Simulation summary

tetragonal Hf2 Ir3 Mg1 (P4/mmm, no. 123) was studied in DFT (LDA) (remark: doubtful), where its density of electronic states g(E) within roughly 0.2 eV on either side of the Fermi level equals 0.451 states/eV per atom.
Ag2Al (C2/c) was studied in DFT (LDA), where its density of electronic states g(E) within roughly 0.2 eV on either side of the Fermi level equals 0.305 states/eV per atom.
Within DFT-HSE06, MnP-type FeAs (Pnma) (remark: not the ground state) is found to have a density of electronic states g(E) within roughly 0.2 eV on either side of the Fermi level of 0.347 states/eV per atom, a spin polarization around the Fermi energy of -8.84 % and a highest spin moment of any atom of 2.245 μ_B. Experimentally, it has an ordered moment of 0.5 μB (MnP type, for Fe, double-helical spin order).
The (101) surface of Cu4Al (I4/m) (9.2 Å film) was studied in DFT-r2SCAN, where its density of electronic states g(E) within roughly 0.2 eV on either side of the Fermi level equals 0.289 states/eV per atom.
the tetragonal Cu1 Hf4 Zn1 (101) surface (P4/mcc, no. 124) (7.9 Å thick layer) was studied in DFT-HSE06, where its density of electronic states g(E) within roughly 0.2 eV on either side of the Fermi level equals 0.727 states/eV per atom.
Within DFT-r2SCAN, the rhombohedral F6 Pd1 Ru1 (10$\bar{1}$0) surface (R$\bar{3}$, no. 148) (4.3 Å thick layer) is found to have a density of electronic states g(E) within roughly 0.2 eV on either side of the Fermi level of 0.289 states/eV per atom, a spin polarization around the Fermi energy of -4.89 % and a highest spin moment of any atom of 1.646 μ_B.
Within DFT-r2SCAN, the orthorhombic Fe5 Ge1 Ni6 (001) surface (Immm, no. 71) (15.7 Å thick layer) is found to have a density of electronic states g(E) within roughly 0.2 eV on either side of the Fermi level of 0.597 states/eV per atom and a highest spin moment of any atom of 3.284 μ_B.
the rhombohedral C2 Ta3 (0001) surface (R$\bar{3}$c, no. 167) (9.9 Å thick layer) was studied in DFT (LDA), where its density of electronic states g(E) within roughly 0.2 eV on either side of the Fermi level equals 0.631 states/eV per atom.